First-principles data

With r2SCAN meta-GGA, we obtain for CaReO₄ (Pbcn, no. 60) an effective DOS N_v (T = 300 K) of 3.3e+20 per cm³, a valence-band separation E_v1 − E_v2 within the VBM spin channel of 0.00 eV and a separation of the valence-band edges of the two spin channels of 2.99 eV. Calculations on VPt₇ (I4/mmm, no. 139) with r2SCAN meta-GGA yield an avg. Im ε_inter for λ from 800 to 2500 nm of 82. Calculations on Sc₂Pt₂Ga₃Ge (Cm, no. 8) with r2SCAN meta-GGA yield an imaginary part of the interband dielectric function at 3 eV of 16 and an imaginary part of the interband dielectric function at 5 eV of 9.5. With r2SCAN meta-GGA, we obtain for Ca3AgAu2 (Cmmm) an elastic tensor component C44 of 21.7 GPa, an elastic tensor component C55 of 21.7 GPa and an elastic tensor component C66 of 15.1 GPa. With r2SCAN meta-GGA, we obtain for MoCrGaC (P6̄m2, no. 187) an imaginary part of the interband dielectric function at 0.5 eV of 46, an imaginary part of the interband dielectric function at 0.75 eV of 38, an imaginary part of the interband dielectric function at 1 eV of 38, an imaginary part of the interband dielectric function at 1.25 eV of 32, an imaginary part of the interband dielectric function at 1.5 eV of 26 and an imaginary part of the interband dielectric function at 2 eV of 18. With r2SCAN meta-GGA, we obtain for BiCu3Co4O12 (Im-3) an E_g (r2SCAN, no SOC) of 0.14 eV. With r2SCAN meta-GGA, we obtain for the 121Sb Mössbauer spectrum of TiMoSb₄ (Cm, no. 8) a mean isomer shift δ with respect to InSb of -0.19 mm/s. With r2SCAN meta-GGA, we obtain for AgIn₁₂Bi₃ (P4/mmm, no. 123) a N_4d(E_F) of Ag in states/(eV·Ag atom) of 0.047, a N_5s(E_F) of In in states/(eV·In atom) of 0.13, a N_5p(E_F) of In in states/(eV·In atom) of 0.26, a N_6s(E_F) of Bi in states/(eV·Bi atom) of 0.030 and a N_6p(E_F) of Bi in states/(eV·Bi atom) of 0.53.